First-principles data

Task: estimate the PBEsol result for cubic FrCdCl<sub>3</sub> [Pm-3m, cubic] (+0.75% shear strain between [110] and [001]).
Answer: lowest optical phonon at the zone centre (negative if imaginary) 45.24 cm⁻¹, mean electronic relative permittivity 3.695 and long-wavelength refractive index (mean over directions) 1.922

Q: What does vdW-DF2 give for trigonal InSiTe<sub>3</sub> [P-31m, trigonal]?
A: The lowest optical phonon at the zone centre (negative if imaginary) is 30.63 cm⁻¹.